r2SCAN gives Sc2Rh3In intermetallic [P-3m1, no. 164] a phonon energy below which half of the resistivity at 77 K lies of 15 meV. r2SCAN gives Ca2N2F [C2/c] (at 300 K) a cubic forces at classical thermal displacements percent of harmonic of 19, a four phonon percent of heat carrying phonons scattering of 8 and a tunnelling percent of conductivity of 3. r2SCAN predicts that Sc5CuIn3 intermetallic [P6_3/mcm, no. 193] (remark: has imaginary modes) has a most imaginary phonon frequency of -72 cm-1 and a highest phonon frequency of 258 cm-1. r2SCAN gives beta-K2SO4-type Ba2SiO4 (at 300 K) a cubic forces at classical thermal displacements percent of harmonic of 15, a four phonon percent of heat carrying phonons scattering of 20 and a tunnelling percent of conductivity of 29. r2SCAN predicts that MnTa2Se4 (manganese tantalum selenide) [C2/m, no. 12] has a rms displacement at 298 K (Se, a) of 0.078 Å, a rms displacement at 298 K (Se, b) of 0.075 Å and a rms displacement at 298 K (Se, c) of 0.076 Å. r2SCAN+U and HSE06 predicts that CaYMo2O8 (calcium yttrium molybdenum oxide) [I-4, no. 82] has an elastic constant (C11) of 207 GPa, an elastic constant (C12) of 107 GPa, an elastic constant (C13) of 57.8 GPa, an elastic constant (C33) of 159 GPa, an elastic constant (C44) of 35.5 GPa and an elastic constant (C66) of 31.9 GPa. r2SCAN predicts that HfTiO4 (hafnium titanium oxide) [P1, no. 1] has a rms displacement along one axis at 298 K (Hf) of 0.066 Å, a rms displacement along one axis at 298 K (Ti) of 0.067 Å and a rms displacement along one axis at 298 K (O) of 0.077 Å. r2SCAN + SOC gives conduction electrons in Sb2AsS2 [C2/m, no. 12] (remark: The undoped crystal's own electrons and holes change the coefficient by 10 μV/K or more up to 10¹⁸ per cm³ at 600 K and up to 10¹⁹ at 900 K, and the second set's often at heavier doping and lower temperature too. Those values hang on the gap, and on giving electrons and holes the same relaxation time. r2SCAN usually makes a gap too narrow. HSE06 gives these bands a gap of 0.59 eV) a Seebeck coefficient at 300 K (doping 1e+18 per cm³) of -380 μV/K, a Seebeck coefficient at 300 K (doping 1e+19 per cm³) of -192 μV/K, a Seebeck coefficient at 300 K (doping 1e+20 per cm³) of -61 μV/K and a Seebeck coefficient at 300 K (doping 1e+21 per cm³) of -40 μV/K. r2SCAN gives α-Zr5Si4 (at 600 K) a cubic forces at classical thermal displacements percent of harmonic of 18, a four phonon percent of heat carrying phonons scattering of 6 and a tunnelling percent of conductivity of 7. r2SCAN gives LiBr·H2O [Cmcm] a rms displacement along one axis at 0 K (Li) of 0.110 Å, a rms displacement along one axis at 0 K (O) of 0.074 Å, a rms displacement along one axis at 0 K (H) of 0.152 Å and a rms displacement along one axis at 0 K (Br) of 0.053 Å. r2SCAN gives MnBAsO [Pmc21] (remark: has imaginary modes) a most imaginary phonon frequency of -53 cm-1. HSE06 + SOC gives p-type carriers in Y2GeO5 [C2/c, no. 15] a Seebeck coefficient at 300 K (doping 1e+18 per cm³) of 708 μV/K, a Seebeck coefficient at 300 K (doping 1e+19 per cm³) of 510 μV/K, a Seebeck coefficient at 300 K (doping 1e+20 per cm³) of 311 μV/K and a Seebeck coefficient at 300 K (doping 1e+21 per cm³) of 109 μV/K. r2SCAN+rVV10 gives SnGeS2 [Pmc2_1, no. 26] (remark: without LO-TO splitting) a top optical phonon of 320 cm⁻¹. r2SCAN+U predicts that CuCr3O8 (copper chromium oxide) [C2/m, no. 12] (at 300 K) has a frequency below which heat is carried (50%) of 77 cm-1 and a frequency below which heat is carried (90%) of 282 cm-1. r2SCAN + SOC gives p-type carriers in Hg3Te2Cl2 [I2_13, no. 199] a Seebeck coefficient at 300 K (doping 1e+18 per cm³) of 743 μV/K, a Seebeck coefficient at 300 K (doping 1e+19 per cm³) of 544 μV/K, a Seebeck coefficient at 300 K (doping 1e+20 per cm³) of 347 μV/K and a Seebeck coefficient at 300 K (doping 1e+21 per cm³) of 157 μV/K. HSE06 + SOC predicts that electrons in In2WO6 [P42/mnm] has a Seebeck coefficient at 900 K (doping 1e+18 per cm³) of -595 μV/K, a Seebeck coefficient at 900 K (doping 1e+19 per cm³) of -398 μV/K, a Seebeck coefficient at 900 K (doping 1e+20 per cm³) of -210 μV/K and a Seebeck coefficient at 900 K (doping 1e+21 per cm³) of -76 μV/K.